Simulation summary

FeMgF4 [P-1] was studied in HSE, where its calculated electronic band gap equals 3.90 eV.